First-principles data

Within DFT-PBEsol, Y3Sc2InN6 [P4/mmm] is found to have a formation energy per atom of -1.5 eV per atom. Within mBJ, LaSb2O4Cl [P4/mmm] (on the lattice of LuSb2O4Cl) is found to have a calculated energy gap of 1.5 eV. Mg3Sn3Zn2O8 [P4mm] was studied in DFT (LDA), where its effective mass of electrons equals 0.33 m₀. Within hybrid DFT (HSE06), LiNbOsSi [F-43m] is found to have a V/N of 14 Å3/atom. Within rev-vdW-DF2, AgTaO3 [C2/m] is found to have a calculated E_g (direct) of 1.847 eV. La2Cu2GeSn [#156] (at the lattice parameters of Y2Cu2GeSn) was studied in DFT (r2SCAN), where its mean density of states in a window of roughly ±0.2 eV centred on E_F equals 0.156 states/eV per atom. RbPS3 [#71] was studied in DFT-PBEsol, where its V/N equals 27 Å3/atom. GeBi4Te7 [#164] ((0001)-plane biaxial strain: -2%) was studied in rVV10, where its V/N equals 34 Å3/atom. Within SG4, RhCu5 [#123] (at the lattice parameters of AuCu5) is found to have a calculated energy gap of 0.0 eV. GaAl6BN8 [#115] ((001) in-plane biaxial strain of +2%, no out-of-plane cell relaxation) was studied in DFT (r2SCAN), where its calculated energy gap equals 3.7 eV. LaAuSe2 [#12] ((001)-plane biaxial strain: -2%) was studied in optB86b-vdW, where its ΔE vs. the undeformed cell equals 3.918 meV per atom and its average of the two in-plane principal stresses (tension taken as positive) equals -1.033 GPa. HfZr2TiO8 [#6] ((001)-plane biaxial strain: +1%) was studied in DSH, where its calculated E_g (direct) equals 7.420 eV.